Simulation summary

1. KEuPSe4 (space group Pnma): r2SCAN+rVV10 average electron effective mass 0.90 m0
2. ordered Cs0.5Rb0.5CuSe (space group P2_1/m): r2SCAN+rVV10 average electron effective mass 0.37 m0
3. anticotunnite Li2O: DFT (r2SCAN) average electron effective mass 0.82 m0
4. sodium scandium molybdenum oxide (Na4Sc3MoO8) (space group R-3m): r2SCAN+U average electron effective mass 1.60 m0
5. CrTiAsO6 (space group P-31c): r2SCAN+U average electron effective mass 3.40 m0
6. Tl2SrNpBr8 (space group P2/m): r2SCAN+rVV10 average electron effective mass 17.00 m0
7. cadmium cobalt oxide (CdCo4O8) (space group C2/m): r2SCAN+U average electron effective mass 6.20 m0
8. sodium neptunium sulfide (Na3NpS4) (space group P2/c): DFT (r2SCAN) average electron effective mass 7.90 m0